{"formula": "InP (F-43m) with Cd on 1.56% of the In sites (3.1×10²⁰ cm⁻³)", "case": "periodic array of neutral dopants, at the undoped r2SCAN+rVV10 lattice, no spin-orbit coupling", "xc": "LAK on r2SCAN geometries", "remark": "the same calculation in HSE06 missed its lab check", "calculated doping-induced change in the separation of the host-like conduction and valence band edges [eV]": -0.029}
{"formula": "Pca2_1 ZrO2:Sn with 6.25% Sn on the cation sublattice and 1.56% uncompensated O vacancies on the O sublattice", "case": "stress-free, one quasi-random Zr30Sn2O63 cell, uniform polarization reversal with oxygen crossing the cation planes, through Pbcm", "xc": "r2SCAN+rVV10", "mean anion–cation relative displacement [Å]": 0.701, "path-averaged effective charge of an anion [e]": -2.06}